{"formula": "monoclinic Ga2O3", "case": "Mn incorporated on the Ga sublattice, octahedral Ga site, charge state +1, 3 unpaired electrons, no free-carrier scattering, 1×10²⁰ cm⁻³", "xc": "HSE06 (partly with r2SCAN force constants) + T-matrix and Boltzmann transport", "remark": "the same calculation in r2SCAN missed its lab check on dopants that give free carriers; the defect's scattering is probably a little low; leaves out scattering by the defect's spin or reorientation; the longest shear waves are probably too slow", "average inverse phonon lifetime due to defects at 1 THz [ns⁻¹]": 0.057}